Formula & Space group & Method & HSE06 band gap [eV] \\
\hline
CoFeVO4 & Imma & HSE06 & 2.15 \\